Sr2MoO5 (P1) by r2SCAN => electrons per atom (filled shells, Mo 4d) 3.4, band centre from the valence band top (filled shells, Mo 4d) -5.38 eV, electrons per atom (filled shells, O 2p) 5.0, band centre from the valence band top (filled shells, O 2p) -2.94 eV
Ba2NF (R-3m) by r2SCAN => electrons per atom (filled shells, Ba 5p) 5.9, band centre from the valence band top (filled shells, Ba 5p) -12.49 eV, electrons per atom (filled shells, N 2p) 4.8, band centre from the valence band top (filled shells, N 2p) -0.36 eV, electrons per atom (filled shells, F 2p) 5.7, band centre from the valence band top (filled shells, F 2p) -5.60 eV
C₃H₅NO₃ (P2₁/c) by r2SCAN+rVV10 => electrons per atom (filled shells, N 2p) 3.7, band centre from the valence band top (filled shells, N 2p) -4.96 eV
LaGeN₂ (C2/c) by r2SCAN => electrons per atom (filled shells, La 5d) 1.4, band centre from the valence band top (filled shells, La 5d) -2.66 eV, electrons per atom (filled shells, La 4f) 0.2, band centre from the valence band top (filled shells, La 4f) -1.80 eV, electrons per atom (filled shells, Ge 4s) 1.0, band centre from the valence band top (filled shells, Ge 4s) -8.27 eV
Ga₃Ta₄Ti₂C₃ (C2/c) by r2SCAN => electrons per atom (filled shells, Ti 3d) 2.8, band centre from the Fermi level (filled shells, Ti 3d) -2.69 eV, electrons per atom (filled shells, Ta 5d) 3.9, band centre from the Fermi level (filled shells, Ta 5d) -3.54 eV, electrons per atom (filled shells, Ga 4s) 1.2, band centre from the Fermi level (filled shells, Ga 4s) -6.60 eV
SnAlAu₃ (C2/m) by r2SCAN => electrons per atom (filled shells, Au 5d) 9.6, band centre from the Fermi level (filled shells, Au 5d) -4.97 eV, electrons per atom (filled shells, Al 3p) 2.3, band centre from the Fermi level (filled shells, Al 3p) -3.95 eV, electrons per atom (filled shells, Sn 5s) 1.7, band centre from the Fermi level (filled shells, Sn 5s) -7.11 eV
VBiCaO₅ (P2₁/c) by r2SCAN => electrons per atom (filled shells, O 2p) 5.0, band centre from the valence band top (filled shells, O 2p) -2.03 eV
OsBaO₅ (Imm2) by r2SCAN => electrons per atom (filled shells, Ba 5p) 5.9, band centre from the valence band top (filled shells, Ba 5p) -10.76 eV, electrons per atom (filled shells, Os 5d) 4.6, band centre from the valence band top (filled shells, Os 5d) -6.06 eV, electrons per atom (filled shells, O 2p) 4.8, band centre from the valence band top (filled shells, O 2p) -2.73 eV